Q: What does r2SCAN+rVV10 give for Ti₆Co₄Si₃Ge₃ (Amm2, orthorhombic) (lattice fixed to that of Hf₆Co₄Si₃Ge₃)?
A: The density of states within about 0.4 eV of the Fermi energy is 0.842 states/eV per atom.

Task: estimate the LDA (VWN) result for MnCo₂Al₂Ga₂ (F222, orthorhombic) (remark: doubtful: it includes the strain energy of another functional's geometry).
Answer: energy per atom referenced to the P4mm atomic arrangement -2.545 meV/atom

Task: estimate the r2SCAN meta-GGA result for LaNiGa3 (I4mm) (+1.5% uniaxial strain along [001]).
Answer: lattice parameter along the a axis 4.253 Å, unit cell dimension c 10.38 Å, crystallographic density D_x 7.196 g cm⁻³, mean nearest-neighbour (NN) spacing 2.546 Å, d_min(Ga–first shell) 2.382 Å and maximum distance from Ga to its first-shell neighbors 2.407 Å

Task: estimate the r2SCAN+D3(BJ)-ATM result for YIn₃AlN₅ (R3m, rhombohedral).
Answer: m_h* (harmonic average over directions) 0.487 m_0